film of Y5Ge3(10-10) [P63/mcm] on HfSiS(001) [P4/nmm]
functional: r2SCAN+rVV10
W_sep: 1.62 J/m^2
shortest interfacial contact distance: 2.67 Å
contact potential difference Φ(Y5Ge3) − Φ(HfSiS): -1.65 eV

zirconium nitride chloride monolayer in contact with nickel(111)
functional: r2SCAN+rVV10 with HSE06 band edges
remark: this method failed a lab check: a barrier's change between two contacts, against spectra
φBn: 0.182 eV
φBp: 2.70 eV

P-4m2 CdZnTe2(112) [zincblende (110)] on Ia-3 Gd2O3(110)
functional: r2SCAN+rVV10 with HSE06 band edges
remark: 4f levels left out
VBO (CdZnTe2 − Gd2O3): 2.16 eV
CBO (CdZnTe2 − Gd2O3): -1.70 eV

gallium arsenide (001) covered by Zr2Rh
functional: r2SCAN with HSE06 band edges
remark: this method failed its lab check
φBn: 0.58 eV
φBp: 0.64 eV

interface between BiLa and alumina
functional: DFT (r2SCAN)
remark: a learned potential made the glass
work function Φ of the detached electrode: 2.671 eV
W_sep (unrelaxed): 1.832 J/m^2

silicon(110) covered by tungsten disilicide
functional: r2SCAN with HSE06 band edges
remark: this method failed its lab check
φBn: 0.57 eV
φBp: 0.55 eV
observed: WSi2 on Si: Schottky barrier for electrons = 0.65 eV (single crystal, n-type, 4e15 cm-3 P; hexagonal WSi2 formed at 450 C, I-V), Schottky barrier for holes = 0.43 eV (p-type)

interface between crystalline Nb3VN4 and hafnium oxide
functional: r2SCAN with HSE06 band edges
remark: a learned potential made the glass; doubtful
φBp: 4.334 eV

interface between Mo3Au and alumina
functional: r2SCAN with HSE06 band edges
remark: a learned potential made the glass; doubtful
φBp: 4.121 eV

F-43m CdTe(110) on Cmce BaB2Se6(001)
functional: r2SCAN+rVV10 with HSE06 band edges
VBO (CdTe − BaB2Se6): 0.53 eV
CBO (CdTe − BaB2Se6): -0.77 eV

In-for-Si substitution at the graded interface of SiO2 with (111)-oriented Si, impurity sheet density 1.95×10¹⁴ cm⁻²
functional: hybrid DFT (HSE06)
remark: an idealized interface; this method failed its lab check
interface segregation energy E_seg with respect to bulk Si: -0.08 eV
dopant-induced potential step at the SiO2/Si interface (positive when SiO2 bands rise relative to Si): -0.08 eV

film of hafnium oxide (210) [Pca21] on silicon diselenide (100) [Ibam]
functional: r2SCAN+rVV10
W_sep: 0.27 J/m^2
shortest interfacial contact distance: 2.79 Å
interface dipole Δ: 0.30 eV

sodium chloride (001) with a tungsten(110) overlayer
functional: r2SCAN+rVV10
remark: this method failed a lab check: a work of adhesion's change between two substrates
W_sep: 0.42 J/m^2
effective work of adhesion min(W_sep, 2γ_metal): 0.42 J/m^2
θc: 153 °